Calculated properties

A (110) slab of fluorite-type PtAl2 (6.3 Å film) was studied in PW91, where its calculated band gap equals 0.00 eV. Measurements on bulk PtAl2 (Fm-3m) find a band gap of 0 eV (a metal, no gap).

Within DFT-r2SCAN, a (101) slab of tetragonal BaFe2As2 [I4/mmm, No. 139] (7.6 Å film) (remark: doubtful) is found to have a calculated band gap of 0.00 eV. In experiments on bulk BaFe2As2 (phase not stated), the band gap is 0 eV (a metal, no gap).

Within r2SCAN+SOC, a slab model of the (010) surface of Ta2AsP (about 8 Å thick ({100} on the underlying tetragonal axes), with Sb for the outermost As) is found to have a calculated band gap of 0.00 eV.

Within DFT (LDA), a (110) slab of Mg2SSe [P4/mmm, No. 123] (13.3 Å film) is found to have a calculated band gap of 2.09 eV.